Simulation summary

second reaction intermediate of Si-Ge bond breaking in the wet etching of SiGe by aqueous OH⁻ (cluster model Si(GeH3)(OH)2-GeH3), 1 further explicit water, etchant at 1 mol/L, associative path; at this point: with the bond broken and a new group on the center; ωB97M-V/SMD//B3LYP-D4; IAO-derived charge of the silicon center 1.59 e; charge of the departing Ge atom in the intrinsic atomic orbital basis -0.38 e
IM3 in the aqueous-phase reaction of HF2⁻ with the Si-Ge bond of Si(OH)F2-GeH3 (SiGe cluster model), 3 further explicit waters, etchant at 1 mol/L, associative path; at this point: with the bond broken and a new group on the center; ωB97M-V/SMD//B3LYP-D4; IAO-derived charge of the silicon center 2.08 e; charge of the departing Ge atom in the intrinsic atomic orbital basis -0.37 e
the third transition state in the aqueous oxidation of the Si-Ge bond of Si(GeH3)(OH)F-GeH3 (a cluster model of SiGe) by HO2⁻, 3 further explicit waters, etchant at 1 mol/L, multistep oxidation; at this point: Ge-O forms, O-O breaks and H transfer; ωB97M-V/SMD//B3LYP-D4; IAO-derived charge of the silicon center 1.62 e; charge of the departing Ge atom in the intrinsic atomic orbital basis -0.33 e
the third transition state in the aqueous cleavage of the Si-Si bond of Si(SiH3)2(OH)-SiH3 (a cluster model of silicon) by OH⁻, 4 further explicit waters, etchant at 1 mol/L, associative path; at this point: H transfer; ωB97M-V/SMD//B3LYP-D4; IAO-derived charge of the silicon center 1.04 e; charge of the departing Si atom in the intrinsic atomic orbital basis -0.03 e